According to PET-MAD-S 1.6 (machine-learned potential), Cd2InN in P63/mmc (remark: without LO-TO splitting) has a maximum zone-center phonon frequency (no LO-TO splitting) of 367 cm⁻¹.